Calculated properties

Q: What does r2SCAN+rVV10 shifted to the HSE06 gap give for KBeCl3 in C2/m?
A: The photon energy at which the direct absorption coefficient reaches 1 μm⁻¹ is 7.41 eV, the calculated E$_{onset}$ − E$_{g}$ is 0.17 eV, the photon energy at which the direct absorption coefficient reaches 10 μm⁻¹ is 8.01 eV, the absorption coefficient at 589 nm from direct transitions is 0.00 per μm and the limiting efficiency of a 0.5-micrometre-thick solar cell based on the direct absorption spectrum is 0.0 %.

Q: What does r2SCAN shifted to the HSE06 gap give for Li$_{2}$Ga$_{3}$SbO$_{8}$ in R$\bar{3}$m?
A: The photon energy at which the direct absorption coefficient reaches 1 μm⁻¹ is 5.18 eV, the calculated E$_{onset}$ − E$_{g}$ is 0.46 eV, the photon energy at which the direct absorption coefficient reaches 10 μm⁻¹ is 5.74 eV, the absorption coefficient at 589 nm from direct transitions is 0.00 per μm and the limiting efficiency of a 0.5-micrometre-thick solar cell based on the direct absorption spectrum is 0.0 %.

Q: What does r2SCAN shifted to the HSE06 gap give for PbSeO3 in P21/c?
A: The photon energy at which the direct absorption coefficient reaches 1 μm⁻¹ is 4.69 eV, the calculated E$_{onset}$ − E$_{g}$ is 0.17 eV, the photon energy at which the direct absorption coefficient reaches 10 μm⁻¹ is 4.95 eV, the absorption coefficient at 589 nm from direct transitions is 0.00 per μm and the limiting efficiency of a 0.5-micrometre-thick solar cell based on the direct absorption spectrum is 0.0 %.

Task: estimate the r2SCAN+U shifted to the HSE06 gap result for La$_{2}$ScVO$_{6}$ in P2$_{1}$/c.
Answer: photon energy at which the direct absorption coefficient reaches 1 μm⁻¹ 3.13 eV, calculated E$_{onset}$ − E$_{g}$ 0.25 eV, photon energy at which the direct absorption coefficient reaches 10 μm⁻¹ 4.59 eV, absorption coefficient at 589 nm from direct transitions 0.00 per μm and limiting efficiency of a 0.5-micrometre-thick solar cell based on the direct absorption spectrum 1.9 %

Task: estimate the r2SCAN shifted to the HSE06 gap result for NaLiO in P4/nmm.
Answer: photon energy at which the direct absorption coefficient reaches 1 μm⁻¹ 5.11 eV, calculated E$_{onset}$ − E$_{g}$ 0.01 eV, photon energy at which the direct absorption coefficient reaches 10 μm⁻¹ 5.51 eV, absorption coefficient at 589 nm from direct transitions 0.00 per μm and limiting efficiency of a 0.5-micrometre-thick solar cell based on the direct absorption spectrum 0.0 %

Q: What does r2SCAN shifted to the HSE06 gap give for ZnSbF$_{5}$ in Cc?
A: The photon energy at which the direct absorption coefficient reaches 1 μm⁻¹ is 5.59 eV, the calculated E$_{onset}$ − E$_{g}$ is 0.21 eV, the photon energy at which the direct absorption coefficient reaches 10 μm⁻¹ is 5.71 eV, the absorption coefficient at 589 nm from direct transitions is 0.00 per μm and the limiting efficiency of a 0.5-micrometre-thick solar cell based on the direct absorption spectrum is 0.0 %.

Task: estimate the r2SCAN+rVV10 shifted to the HSE06 gap result for C$_{4}$H$_{8}$AgNO$_{2}$S in P2$_{1}$2$_{1}$2$_{1}$.
Answer: photon energy at which the direct absorption coefficient reaches 1 μm⁻¹ 4.99 eV, calculated E$_{onset}$ − E$_{g}$ 0.11 eV, photon energy at which the direct absorption coefficient reaches 10 μm⁻¹ 5.96 eV, absorption coefficient at 589 nm from direct transitions 0.00 per μm and limiting efficiency of a 0.5-micrometre-thick solar cell based on the direct absorption spectrum 0.0 %

Task: estimate the r2SCAN+U shifted to the HSE06 gap result for Bi$_{2}$CoSnO$_{6}$ in P2$_{1}$/c.
Answer: photon energy at which the direct absorption coefficient reaches 1 μm⁻¹ 3.87 eV, calculated E$_{onset}$ − E$_{g}$ 0.08 eV, photon energy at which the direct absorption coefficient reaches 10 μm⁻¹ 4.16 eV, absorption coefficient at 589 nm from direct transitions 0.00 per μm and limiting efficiency of a 0.5-micrometre-thick solar cell based on the direct absorption spectrum 0.1 %

Task: estimate the r2SCAN shifted to the HSE06 gap result for K$_{3}$Hg$_{2}$CdF$_{9}$ in P$\bar{3}$m1.
Answer: photon energy at which the direct absorption coefficient reaches 1 μm⁻¹ 5.25 eV, calculated E$_{onset}$ − E$_{g}$ 2.17 eV, photon energy at which the direct absorption coefficient reaches 10 μm⁻¹ 5.64 eV, absorption coefficient at 589 nm from direct transitions 0.00 per μm and limiting efficiency of a 0.5-micrometre-thick solar cell based on the direct absorption spectrum 0.2 %

Q: What does r2SCAN+rVV10 shifted to the HSE06 gap give for (C$_{6}$H$_{10}$O$_{4}$N$_{2}$)Cl$_{2}$ in P$\bar{1}$?
A: The photon energy at which the direct absorption coefficient reaches 1 μm⁻¹ is 4.38 eV, the calculated E$_{onset}$ − E$_{g}$ is 0.07 eV, the photon energy at which the direct absorption coefficient reaches 10 μm⁻¹ is 4.38 eV, the absorption coefficient at 589 nm from direct transitions is 0.00 per μm and the limiting efficiency of a 0.5-micrometre-thick solar cell based on the direct absorption spectrum is 0.0 %.

Task: estimate the r2SCAN+rVV10 shifted to the HSE06 gap result for C10H4Cl8N2Zn in P42nm.
Answer: photon energy at which the direct absorption coefficient reaches 1 μm⁻¹ 4.41 eV, calculated E$_{onset}$ − E$_{g}$ 0.02 eV, photon energy at which the direct absorption coefficient reaches 10 μm⁻¹ 4.66 eV, absorption coefficient at 589 nm from direct transitions 0.00 per μm and limiting efficiency of a 0.5-micrometre-thick solar cell based on the direct absorption spectrum 0.0 %

Task: estimate the r2SCAN shifted to the HSE06 gap result for SnF$_{4}$ in I4$_{1}$/amd.
Answer: photon energy at which the direct absorption coefficient reaches 1 μm⁻¹ 5.78 eV, calculated E$_{onset}$ − E$_{g}$ 0.05 eV, photon energy at which the direct absorption coefficient reaches 10 μm⁻¹ 6.69 eV, absorption coefficient at 589 nm from direct transitions 0.00 per μm and limiting efficiency of a 0.5-micrometre-thick solar cell based on the direct absorption spectrum 0.0 %